{"compound": "zincblende GeSi", "system": "germanium-site tantalum", "method": "DFT-HSE06", "nearest-neighbour distance dNN of Ta (neighbour: Si), charge +1 [Å]": 2.46, "off-center displacement of Ta (charge state +1) [Å]": 0.81, "nearest-neighbour distance dNN of Ta (neighbour: Si), charge 0 [Å]": 2.47, "off-center displacement of Ta (charge state 0) [Å]": 0.18, "nearest-neighbour distance dNN of Ta (neighbour: Si), charge -1 [Å]": 2.45, "off-center displacement of Ta (charge state -1) [Å]": 0.07}
{"compound": "GeSi3", "space_group": "P-4m2, No. 115", "system": "germanium-site tantalum, chemically ordered alloy", "method": "DFT-HSE06", "nearest-neighbour distance dNN of Ta (neighbour: Si), charge +1 [Å]": 2.46, "off-center displacement of Ta (charge state +1) [Å]": 0.84, "nearest-neighbour distance dNN of Ta (neighbour: Si), charge 0 [Å]": 2.50, "off-center displacement of Ta (charge state 0) [Å]": 0.07}
{"compound": "c-silicon", "system": "tantalum in an interstitial position", "method": "DD-RSH-CAM", "nearest-neighbour distance dNN of Ta (neighbour: Si), charge +2 [Å]": 2.50, "nearest-neighbour distance dNN of Ta (neighbour: Si), charge +1 [Å]": 2.43, "nearest-neighbour distance dNN of Ta (neighbour: Si), charge 0 [Å]": 2.43, "nearest-neighbour distance dNN of Ta (neighbour: Si), charge -1 [Å]": 2.43}